## Hf<sub>2</sub>O (P4<sub>2</sub>/mnm)
LDA results
volume: 14.7 Å³ per atom